Computed values

Crystal & Symmetry & Functional & Remark & Result \\
\hline
rhombohedral In2AgNi2Co3 & R3m, no. 160 & BEEF-vdW & - & net spin moment 0.61 μB/atom \\
triclinic C10H8N2O2S & P-1, no. 2 & rVV10 & - & E_f -0.13 eV per atom \\
orthorhombic CoTiGeSi & Pmn21, no. 31 & LDA & doubtful: it includes the strain energy of another functional's geometry & E_f -0.50 eV per atom \\
trigonal Ni7Co2 & P-31m, no. 162 & LDA & - & net spin moment 0.85 μB/atom \\